Computed values

C2H9N4O4P in Cc, monoclinic, at 2 GPa by SCAN+rVV10 -> calculated E_g (direct) 5.467 eV
C3H9ClPb in P21/m, monoclinic, at 4 GPa by HSE06+D3 -> calculated E_g (direct) 5.385 eV
C6H2B2Cl2Se4 in P-1, triclinic, -3% biaxial strain in the (001) plane, other dimensions held by HSE06+D3(BJ) -> calculated E_g (direct) 3.842 eV
C6H6N2O2Se in P-1, triclinic by M05-2X -> calculated E_g (direct) 6.210 eV